monoclinic Ge2H4O2SSe (Pc) by HSE06+D3 -> calculated band gap 3.20 eV
cubic ScIrCoSn (F-43m) by r2SCAN -> a-axis lattice constant 6.360 Å, ρ 10.71 g/cm3, mean NN distance 2.754 Å
rhombohedral MnPt7 (R-3m) by WC (remark: doubtful) -> density of states within about 0.4 eV of the Fermi energy 1.048 states/eV per atom
tetragonal Ag4Al3 (I4mm), +2.4% biaxial strain in the (001) plane, other dimensions held by AM05 -> calculated band gap 0.00 eV
MnPt2Al (Cmmm), +3% biaxial strain in the (010) plane by PBEsol (remark: not the ground state) -> a-axis lattice constant 5.789 Å, lattice constant b 6.847 Å, lattice parameter c 2.928 Å, ρ 13.51 g/cm3, mean NN distance 2.677 Å, minimum first-shell distance around Pt 2.677 Å
MgPd2Ag (Fm-3m) by optB88-vdW (remark: without LO-TO splitting) -> highest optical phonon frequency at Γ 246 cm-1
WCoCu4 (F-43m) by HSE06 -> calculated band gap 0.00 eV
cubic SnHg3S4 (P-43m), +1% biaxial strain in the (001) plane by r²SCAN+SOC -> effective mass of electrons 0.34 m_e
Ga3Al2P2Sb3 (I-4m2) by r2SCAN -> average volume per atom 25.3 A^3/atom
rhombohedral Ir3InB (R-3m) by MACE-MPA-0 (machine-learned potential) -> G_Hill 75.13 GPa, modulus of elasticity (Hill average) 198.8 GPa, elastic modulus C11 350.7 GPa, elastic modulus C12 169.7 GPa, elastic modulus C13 94.83 GPa, elastic modulus C33 288.1 GPa
tetragonal Zr4RuRh (P4/mmm) by WC -> average volume per atom 18.7 A^3/atom
rhombohedral ordered Sc2Cd0.5Zn0.5Cu (R-3m) by r2SCAN -> density of states within about 0.2 eV of the Fermi energy 0.713 states/eV per atom
rhombohedral ordered Si0.5Ge0.5SbSe3 (R3) by HSE06+D3 -> a-axis lattice constant 6.716 Å, lattice parameter c 20.75 Å, ρ 5.027 g/cm3, mean NN distance 2.428 Å
orthorhombic Al3P2As (Immm) by SevenNet-l3i5 (machine-learned potential) -> G_Hill 40.26 GPa, modulus of elasticity (Hill average) 105.0 GPa, Poisson's ratio from the Hill-averaged bulk and shear moduli 0.303, polycrystalline longitudinal sound velocity 6.305 km s⁻¹, aggregate shear-wave velocity VS 3.350 km s⁻¹, Debye temperature from elastic constants 435.1 K
monoclinic AgSn2Se3 (C2/m), Immm order by WC -> density of states within about 0.4 eV of the Fermi energy 0.321 states/eV per atom
SrPd4O8 (R-3m), -1.5% biaxial strain in the (0001) plane by BEEF-vdW (remark: doubtful: the average over energy may be far from the value at the Fermi level itself, and can even change the other way) -> density of states within about 0.4 eV of the Fermi energy 0.857 states/eV per atom